Calculated properties

Within r2SCAN+rVV10, the etch step (*O)SiF3 + Cl2(g) → *OCl + SiClF3(g) (Cl2 breaking the last Si-O back bond; once the site has reacted with 1 HF) on amorphous SiO2 surface bearing 4.1 OH per square nanometer (at the Si that starts bonded to F at 1.56, F at 1.57, F at 1.58 and O at 1.59 Å, whose 1.59 Å bond breaks, 1.45 nm² cell) (remark: one patch of a glass that a learned potential made; one site of one small amorphous model; the surface is metastable, as it has a lower form) is found to have a Si-Cl distance at the transition state (a bond that the reaction forms) of 2.40 Å, a O-Cl distance at the transition state (a bond that the reaction forms) of 2.22 Å, a scissile Cl–Cl bond length in the transition-state geometry of 3.13 Å and a silicon–oxygen separation in the transition state for the bond that breaks of 1.71 Å.

Within r2SCAN+rVV10, the etch step (*Ge)SiBr3 + HCl(g) → *GeH + SiBr3Cl(g) (HCl breaking the last Si-Ge back bond) on hydrogen-terminated germanium (111) with one Ge-H bond per top-layer atom (1.25 nm² cell) is found to have a Si-Cl distance at the transition state (a bond that the reaction forms) of 2.71 Å, a Ge-H distance at the transition state (a bond that the reaction forms) of 1.96 Å, a chlorine–hydrogen separation in the transition state for the bond that breaks of 1.77 Å, a silicon–germanium separation in the transition state for the bond that breaks of 2.91 Å and a lower limit for the imaginary reaction-coordinate frequency of the activated complex of 812 1/cm.

The etch step (*O)2(*SiCl)SiCl + Cl(g) → (*O)(*SiCl)SiCl2 + *O• (Cl• breaking the Si-O back bond, from the Si side; O inserted in two of its back bonds) on Si(100)-(2×1), with one Cl on each dimer atom (1.18 nm² cell) was studied in r2SCAN+rVV10 (remark: its electronic state is in doubt; other bonds change too; the saddle covers only a later part of the step), where its interatomic Si-Cl distance in the activated complex (bond made by the reaction) equals 2.06 Å, its interatomic Si-O distance in the activated complex (bond cleaved by the reaction) equals 1.81 Å and its lower bound on the barrier's imaginary frequency along the reaction coordinate at the transition state equals 154 1/cm.